With GGA-PBEsol, we obtain for VNbO₄ (I4₁md) (in the TiVO₄ lattice) a magnetization M of 0.33 μ_B/atom.
With GGA-PBEsol, we obtain for La2FeAlO6 (R-3) (-4.5% uniaxial strain along [0001]) a magnetization M of 0.10 μ_B/atom.
Calculations on SnCoLa₂O₆ (Fm-3m) (external pressure of 5 GPa) with HSE yield a magnetization M of 0.10 μ_B/atom.
Calculations on In₂Mn₃Re₃C₂ (P-4m2) (biaxial ε_∥ = -3%, (001) plane) with SCAN (remark: not the ground state) yield a magnetization M of 0.86 μ_B/atom.
With GGA-PBE, we obtain for Sn₆Mn₆Hf (P6/mmm) (biaxial ε_∥ = +0.75%, (0001) plane) a magnetization M of 1.01 μ_B/atom.
Calculations on PbMnO4 (P21/c) with PBE+U yield a magnetization M of 0.17 μ_B/atom.
With GGA-PBEsol, we obtain for Ni₈CoRu₃ (Pmmm) (remark: doubtful) a magnetization M of 0.20 μ_B/atom.
With GGA-PBE, we obtain for monostrontium ruthenate (Imma) (biaxial ε_∥ = -0.75%, (001) plane) a magnetization M of 0.39 μ_B/atom. When unstrained SrRuO3 (perovskite) is measured, the saturation moment per atom is 0.32 μB (approximate, ground state).
Calculations on NiCdO₂ (R-3m) (biaxial ε_∥ = +2.4%, (0001) plane) with LDA (VWN)+U yield a magnetization M of 0.00 μ_B/atom.
With AM05, we obtain for titanium(III) oxyfluoride (R-3m) (biaxial ε_∥ = +0.5%, (0001) plane) a magnetization M of 0.33 μ_B/atom.
With LDA (VWN), we obtain for MgEr (Pm-3m) a magnetization M of 1.13 μ_B/atom.
With PBE+U, we obtain for CrTl₅F₉ (Pmc2₁) a magnetization M of 0.13 μ_B/atom.